the SnS-type monolayer SiGeTe2 with Si and Te in the upper half and Ge and Te in the lower half (coherent polarization reversal at fixed lattice) was studied in r2SCAN+rVV10 (remark: not checked against measurements; the gap closes away from the polar form, so it's sensitive to the k-mesh), where its transition barrier between opposite polarization states equals 105.03 meV per 4-atom cell.